Computed values

When a (001) film of VW₂ (about 13 Å thick ({110} on the underlying cubic axes), with Mo for the outermost W) is calculated with PBEsol, the mean NN distance is 2.569 Å, the height difference Δz between the highest and lowest atoms is 10.53 Å and the distance from a substituted site to the nearest host atom in the film is 2.529 Å.

We ran PBE on a (110) slab of bcc Nb (7.0 Å film) and found that its WF is 4.60 eV. In the lab, it shows a work function of 4.33 eV ((110) face, photoelectric).

We ran PBEsol on a (112̄0) slab of L11 PtAg (9.7 Å film) and found that its γ_surf is 1.81 J m-2.

We ran PBE+D4 on a neutral aluminum vacancy (site 1 of 3) in monoclinic Na₃LiAl₄O₈ (C2, No. 5) (32-atom cell) and found that its total spin moment ms of the cell is 3 μB and its largest on-site spin moment is 0.549 μB.